Formula	Symmetry	Case	Functional	Result
As6GaIn6P	Cm, monoclinic	Sn-for-As substitution (SnAs) (site 2 of 6), 1 in 18	r2SCAN meta-GGA	cell parameter a 7.392 angstrom; b lattice parameter 4.267 angstrom; unit-cell parameter c 24.62 angstrom; mean dopant–neighbour distance over the 4 closest atoms 2.747 angstrom; change in cell volume per atom 1.125 %
CdHg3Zn2S6	P3m1	Al substituting for Zn (site 1 of 2), 12.5% Al	r2SCAN meta-GGA	cell parameter a 4.051 angstrom; unit-cell parameter c 20.16 angstrom; mean dopant–neighbour distance over the 4 closest atoms 2.327 angstrom; change in cell volume per atom 0.976 %
CoPtRuTa	Pmmm, orthorhombic	-	DFT (PBEsol)	cell parameter a 3.723 angstrom; b lattice parameter 3.765 angstrom; unit-cell parameter c 3.920 angstrom
Ag2GeSSe2	Cmc2_1, orthorhombic	In-for-Ge substitution (InGe), 1 in 6	r2SCAN meta-GGA	cell parameter a 12.25 angstrom; b lattice parameter 7.251 angstrom; unit-cell parameter c 6.663 angstrom; mean dopant–neighbour distance over the 4 closest atoms 2.543 angstrom; change in cell volume per atom 0.972 %
O7Sn2Sr3	Cmcm, orthorhombic	Au-for-Sn substitution (AuSn), 1 in 4	r2SCAN meta-GGA	cell parameter a 20.35 angstrom; b lattice parameter 5.855 angstrom; unit-cell parameter c 5.738 angstrom; mean dopant–neighbour distance over the 6 closest atoms 2.075 angstrom; change in cell volume per atom 0.346 %
LN-type O3TiZn	-	Mo-for-Ti substitution (MoTi), 1 in 8	r2SCAN meta-GGA	cell parameter a 5.106 angstrom; unit-cell parameter c 13.79 angstrom; mean dopant–neighbour distance over the 3 closest atoms 1.985 angstrom; change in cell volume per atom 0.745 %
D022 Al3Ti	I4/mmm, tetragonal	Pd-for-Al substitution (PdAl) (site 2 of 2), 1 in 27	r2SCAN meta-GGA	cell parameter a 3.827 angstrom; unit-cell parameter c 8.542 angstrom; mean dopant–neighbour distance over the 12 closest atoms 2.783 angstrom; change in cell volume per atom -0.047 %
AuCl2IRb4	P2/m, monoclinic	-	HSE06 hybrid DFT	cell parameter a 8.500 angstrom; b lattice parameter 4.905 angstrom; unit-cell parameter c 8.622 angstrom
Al3Pd3PtSi	R3, rhombohedral	Ag-for-Pt substitution (AgPt), 1 in 4	r2SCAN meta-GGA	cell parameter a 6.931 angstrom; unit-cell parameter c 8.294 angstrom; mean dopant–neighbour distance over the 13 closest atoms 2.812 angstrom; change in cell volume per atom 0.753 %
Se4Sr5Te	I4/mmm, tetragonal	-	HSE06 hybrid DFT	cell parameter a 4.504 angstrom; unit-cell parameter c 31.77 angstrom; density ρ 4.542 g/cm^3; mean nearest-neighbour distance 3.126 angstrom; average distance d_avg from Te to the 6 nearest atoms 3.224 angstrom
LiEuPSe4	Ama2	As substituting for P, 16.7% As	DFT (PBEsol)	cell parameter a 9.663 angstrom; b lattice parameter 9.725 angstrom; unit-cell parameter c 7.244 angstrom; change in cell volume per atom 0.570 %
Sc6WSb2	P31m	Zr substituting for Sc (11-fold site), 1 in 18	r2SCAN meta-GGA	cell parameter a 7.609 angstrom; unit-cell parameter c 4.107 angstrom; mean dopant–neighbour distance over the 11 closest atoms 3.238 angstrom; change in cell volume per atom -0.421 %
CeCoSi2	Cmcm	-	r2SCAN meta-GGA	cell parameter a 4.054 angstrom; b lattice parameter 16.36 angstrom; unit-cell parameter c 4.007 angstrom
ZrAu2	-	(110) film, about 10 Å thick	DFT (PBEsol)	cell parameter a 5.018 angstrom; b lattice parameter 8.743 angstrom; mean nearest-neighbour distance 2.854 angstrom; thickness between the outermost atoms 7.477 angstrom
hexagonal close-packed Ti	-	Co on a lattice site (CoTi), 1 in 36	r2SCAN meta-GGA	cell parameter a 2.924 angstrom; unit-cell parameter c 4.604 angstrom; mean dopant–neighbour distance over the 12 closest atoms 2.830 angstrom; change in cell volume per atom -1.520 %
NOZr4	I4_1md, tetragonal	-	DFT (PBEsol)	cell parameter a 7.583 angstrom; unit-cell parameter c 6.525 angstrom; density ρ 6.991 g/cm^3; mean nearest-neighbour distance 2.222 angstrom; shortest nearest-neighbor distance 2.220 angstrom
InNTi3	R-3m, rhombohedral	S-for-N substitution (SN), 1 in 7	r2SCAN meta-GGA	cell parameter a 5.995 angstrom; unit-cell parameter c 7.334 angstrom; mean dopant–neighbour distance over the 6 closest atoms 2.329 angstrom; change in cell volume per atom 4.026 %
Nb2Ru5Ta	Pbam, orthorhombic	-	r2SCAN meta-GGA	cell parameter a 5.412 angstrom; b lattice parameter 10.48 angstrom; unit-cell parameter c 4.299 angstrom
CaLaPt4Sn2	P-6m2, hexagonal	Pb-for-Sn substitution (PbSn), 1 in 8	r2SCAN meta-GGA	cell parameter a 4.588 angstrom; unit-cell parameter c 9.353 angstrom; mean dopant–neighbour distance over the 6 closest atoms 2.834 angstrom; change in cell volume per atom 0.243 %
Al3Co2Cu	P4/mmm, tetragonal	Mn-for-Cu substitution (MnCu), 1 in 4	r2SCAN meta-GGA	cell parameter a 2.819 angstrom; unit-cell parameter c 8.835 angstrom; mean dopant–neighbour distance over the 14 closest atoms 2.669 angstrom; change in cell volume per atom -0.650 %
AlC3Y3	Pmma, orthorhombic	B-for-C substitution (BC) (next to 1 Al), 1 in 12	r2SCAN meta-GGA	cell parameter a 7.061 angstrom; b lattice parameter 3.608 angstrom; unit-cell parameter c 10.01 angstrom; average nearest-neighbor distance at the doped site 2.105 angstrom; change in cell volume per atom 1.301 %
HfSnS3Te	Cm	-	r²SCAN+D3(BJ)	cell parameter a 25.43 angstrom; b lattice parameter 3.753 angstrom; unit-cell parameter c 6.456 angstrom
Ag3Ba3Mg	P-1, triclinic	-	r2SCAN meta-GGA	cell parameter a 4.765 angstrom; b lattice parameter 6.942 angstrom; unit-cell parameter c 15.68 angstrom
orthorhombic perovskite LaO3Y	-	Ta-for-Y substitution (TaY), 1 in 8	r2SCAN meta-GGA	cell parameter a 6.072 angstrom; b lattice parameter 8.450 angstrom; unit-cell parameter c 5.855 angstrom; mean dopant–neighbour distance over the 6 closest atoms 2.144 angstrom; change in cell volume per atom -1.694 %